Calculated properties

crystal & case & method & remark & result \\
\hline
a-Si3N4 slab terminated by NH2 (4.3 nm⁻²) and NH (4.3 nm⁻²) & bis(2,4-dimethylpentadienyl)ruthenium adsorbed on a full inhibitor layer of acetylacetone (enol) (bound by Hacac + NH2* → C5H7O2* + NH3; 3.4 per nm²), 1.16 nm² surface unit cell, gas-phase pressure of 10 Pa & transition-state theory on optB88-vdW//r2SCAN+rVV10 & not checked against measurements; one patch of a glass that a learned potential made; the slab has a lower form; with estimated vibrations & log10 θeq of the intact molecule at 250 °C, neglecting reactions -7.1 \\
methylated amorphous SiO2 with 2.8 Si-CH3/nm² and 1.4 OH/nm² (model of SiOCH) & methanesulfonic acid adsorbed, 1.45 nm² surface unit cell, gas-phase pressure of 10 Pa & transition-state theory on optB88-vdW//r2SCAN+rVV10 & not checked against measurements; one patch of a glass that a learned potential made; the slab may have a lower form & log10 θeq of the intact molecule at 250 °C, neglecting reactions -3.7 \\
bare (0001) face of ruthenium & phenylphosphonic acid adsorbed, 1.01 nm² surface unit cell, gas-phase pressure of 10 Pa & transition-state theory on r2SCAN+rVV10 & - & log10 θeq of the intact molecule at 250 °C, neglecting reactions 0.0 \\
bare (110) face of tungsten & MoF6 adsorbed on a full inhibitor layer of acetic acid (bound by AcOH → C2H3O2* + ½ H2; 7.4 per nm²), less one molecule per cell,, 1.48 nm² surface unit cell, gas-phase pressure of 10 Pa & transition-state theory on r2SCAN+rVV10 & not checked against measurements; each molecule is taken to wait as the bound ion; the adsorbed precursor is ionized, so this holds only at about one per cell; with estimated vibrations & log10 θeq of the intact molecule at 400 °C, neglecting reactions 0.0 \\
amorphous HfO2 surface bearing 6.7 OH groups per nm² & MoCl5 adsorbed, 1.19 nm² surface unit cell, gas-phase pressure of 10 Pa & transition-state theory on r2SCAN+rVV10 & not checked against measurements; includes a rearrangement of the surface; one patch of a glass that a learned potential made & log10 θeq of the intact molecule at 250 °C, neglecting reactions 0.0 \\